{"compound": "alpha-SrSiO3", "space_group": "C2/c", "system": "Cu substituting for Si (site 2 of 2), 1 in 6", "method": "PBEsol+U", "remark": "doubtful: the moment doesn't fit the electron count, so bands are partly filled on this k-mesh", "net spin magnetic moment per cell [Bohr magnetons]": 1.217, "maximum local spin moment [Bohr magnetons]": 0.403}
{"compound": "zincblende indium antimonide", "system": "point defect Pd_In, 1 in 16", "method": "DFT (LDA)", "remark": "doubtful", "net spin magnetic moment per cell [Bohr magnetons]": 0.004, "maximum local spin moment [Bohr magnetons]": 0.000}